Computed values

crystal  symmetry  method  result  observed
PbBi  #38  r2SCAN  density 10.66 g/cm3; E_coh per atom 2.48 eV per atom; DOS at E_F 0.523 per eV per atom  -
CoSeBr  Pmmn  r2SCAN+rVV10  density 5.76 g/cm3; energy relative to the most stable decomposition products 96 meV/atom; E_coh per atom 3.46 eV per atom; DOS at E_F 0.18 per eV per atom  -
CaMg2Cu2  I4/mmm  r2SCAN  density 3.50 g/cm3; E_coh per atom 2.72 eV per atom; DOS at E_F 0.444 per eV per atom  -
Pt2H  P-4m2  r2SCAN+rVV10  density 18.97 g/cm3; energy relative to the most stable decomposition products 107 meV/atom; E_coh per atom 4.75 eV per atom; DOS at E_F 0.52 per eV per atom  -
hexagonal Na₃P  #194  r2SCAN  density 1.81 g/cm3; energy relative to the most stable decomposition products -176 meV/atom  density 1.74 g/cm³
Ru₃P₂  #224  r2SCAN  density 7.70 g/cm3; energy relative to the most stable decomposition products 213 meV/atom; E_coh per atom 5.47 eV per atom; DOS at E_F 0.44 per eV per atom  -
LaY₂Si₂  #139  r2SCAN  density 4.51 g/cm3; DOS at E_F 0.83 per eV per atom  -
Sc₅S₆  #12  r2SCAN  density 3.30 g/cm3; energy relative to the most stable decomposition products -31 meV/atom; DOS at E_F 0.43 per eV per atom  -
half-Heusler NbFeSb  -  r2SCAN  density 8.64 g/cm3; energy relative to the most stable decomposition products -19 meV/atom; E_coh per atom 4.80 eV per atom  -
Ni₃InSnS₂  #166  r2SCAN  density 7.01 g/cm3; energy relative to the most stable decomposition products -4 meV/atom; E_coh per atom 4.09 eV per atom; DOS at E_F 0.43 per eV per atom  -
LiTaS₂  #160  r2SCAN  density 6.67 g/cm3; energy relative to the most stable decomposition products 17 meV/atom; E_coh per atom 5.29 eV per atom  -
antifluorite K₂O  -  r2SCAN+rVV10  density 2.48 g/cm3; energy relative to the most stable decomposition products -214 meV/atom; E_coh per atom 2.78 eV per atom  density 2.32 g/cm³ (CaF2 type), cohesive energy 2.73 eV per atom (atomization enthalpy at 298 K, from measured heats, thermochemical cycle)